{"compound": "ZrHgGa", "space_group": "Cmmm", "method": "r²SCAN", "theoretical density [g/cm3]": 10.09, "E_compound − E_competing phases [meV/atom]": 93, "atomization energy per atom [eV atom⁻¹]": 3.39, "DOS(EF) [per eV per atom]": 0.41}
{"compound": "Cd2NiWO6", "space_group": "R-3, no. 148", "method": "r2SCAN+U", "theoretical density [g/cm3]": 8.15, "E_compound − E_competing phases [meV/atom]": 49}
{"compound": "Tl3ZnBr5", "space_group": "Pnma", "system": "no spin", "method": "r2SCAN+rVV10", "theoretical density [g/cm3]": 6.19, "atomization energy per atom [eV atom⁻¹]": 2.78}
{"compound": "Zr(HPO3)2", "space_group": "P-3m1, no. 164", "method": "r2SCAN+D4", "theoretical density [g/cm3]": 3.02, "E_compound − E_competing phases [meV/atom]": -28}
{"compound": "ZnWMoO4", "space_group": "Ima2", "method": "r2SCAN+U", "theoretical density [g/cm3]": 8.15, "E_compound − E_competing phases [meV/atom]": 105}
{"compound": "ScFeRh2", "space_group": "P4/mmm, no. 123", "method": "GGA-PBE", "theoretical density [g/cm3]": 8.38, "E_compound − E_competing phases [meV/atom]": 70, "atomization energy per atom [eV atom⁻¹]": 5.60, "DOS(EF) [per eV per atom]": 0.52}
{"compound": "RbAuAs2", "space_group": "C2/m", "method": "r2SCAN+rVV10", "theoretical density [g/cm3]": 6.47, "E_compound − E_competing phases [meV/atom]": 49, "atomization energy per atom [eV atom⁻¹]": 3.02}
{"compound": "CuB2AsS2", "space_group": "I-4m2, no. 119", "method": "r²SCAN", "theoretical density [g/cm3]": 4.40, "atomization energy per atom [eV atom⁻¹]": 4.41}
{"compound": "TiRuSi", "space_group": "Ima2, no. 46", "method": "GGA-PBE", "theoretical density [g/cm3]": 6.85, "E_compound − E_competing phases [meV/atom]": -31, "atomization energy per atom [eV atom⁻¹]": 6.40, "DOS(EF) [per eV per atom]": 0.35}
{"compound": "RbYTe2", "space_group": "P-3m1", "method": "r2SCAN+rVV10", "theoretical density [g/cm3]": 4.79, "E_compound − E_competing phases [meV/atom]": 25, "atomization energy per atom [eV atom⁻¹]": 4.18}
{"compound": "α-ZrNI", "space_group": "Pmmn, no. 59", "method": "r2SCAN+rVV10", "theoretical density [g/cm3]": 5.30, "E_compound − E_competing phases [meV/atom]": -130, "atomization energy per atom [eV atom⁻¹]": 5.74, "measured": "density 5.31 g/cm³ (FeOCl type, X-ray density, X-ray powder diffraction)"}
{"compound": "Cs2MnFeCl6", "space_group": "P-3m1, no. 164", "method": "r2SCAN+rVV10", "theoretical density [g/cm3]": 3.65, "E_compound − E_competing phases [meV/atom]": -7, "atomization energy per atom [eV atom⁻¹]": 3.66}